{"compound": "zirconium aluminum gallium nitride (Zr6AlGa2N3)", "space_group": "C2/m", "method": "DFT-LDA", "remark": "doubtful: it includes the strain energy of another functional's geometry", "energy of mixing from Zr2GaN and Zr2AlN in the R-3m structure [meV/atom]": 4.015}